Simulation summary

At the vdW-DF3-opt1 level, F6 Pd1 Rb1(11-20) surface in R-3m, rhombohedral (3.9 Å film) shows a computed band gap of 0.0 eV.
According to HSE06, a Ga_Mg center (site 1 of 2) in beta-MgMoO4 in C2/m, monoclinic (1 in 8) (remark: doubtful: it includes the strain energy of another functional's geometry) has a substitution energy of 4.4 eV.
According to PBEsol, wolframite-type FeMoO4(110) surface in P2/c, monoclinic (7.1 Å film) has a density of states within about 0.2 eV of the Fermi level of 0.526 states/eV per atom, a spin polarisation near the Fermi level of -81.22 % and a largest spin moment on one atom of 3.117 μB.
According to r2SCAN, a Pd_Cu center (site 1 of 3) in Ag1 Al6 Cu3 in P3m1, trigonal (1 in 12) has a density of states within about 0.4 eV of the Fermi level of 0.242 states/eV per atom.